Fe2SeTe (P-6m2)
functional: MACE-MPA-0 (machine-learned potential)
heat of formation: 0.02 eV per atom

MoTi4W3Si8 (Pm)
functional: PBEsol
heat of formation: -0.47 eV per atom

TlCsClBr (P4mm)
functional: PET-MAD-S 1.6 (machine-learned potential)
heat of formation: -1.66 eV per atom

SnMgO2 (P4mm)
functional: vdW-DF-cx
heat of formation: -1.86 eV per atom

Al7GaAs8 (Pm)
functional: LDA
heat of formation: -0.45 eV per atom

Sn8AuPd (C222)
functional: PBEsol
heat of formation: -0.21 eV per atom

Ta2LuLaS8 (Cm)
functional: r2SCAN+rVV10
heat of formation: -1.55 eV per atom

Ti2PbBaO6 (P4/mmm)
functional: MACE-MPA-0 (machine-learned potential)
heat of formation: -2.83 eV per atom

ZrTi3N4 (Imma)
functional: r2SCAN
remark: doubtful: it includes the strain energy of another functional's geometry
heat of formation: -1.92 eV per atom

PtNbTe4 (C2/m)
functional: PBE+D3(BJ)
heat of formation: -0.24 eV per atom

Pb2SSe (Fd-3m)
functional: PBE
remark: doubtful: it includes the strain energy of another functional's geometry
heat of formation: -0.54 eV per atom

GaIn2Sb2P (Cm)
functional: PBE
heat of formation: -0.16 eV per atom

NiAg (P4/mmm)
functional: SevenNet-0 (machine-learned potential)
heat of formation: 0.26 eV per atom

ReW2NbS8 (Pmm2)
functional: r2SCAN+D3(BJ)
heat of formation: -0.93 eV per atom

CoNaF4 (Pbcn)
functional: PBE+U
heat of formation: -2.54 eV per atom

Na2H2NI (Pm)
functional: PBE
heat of formation: -0.26 eV per atom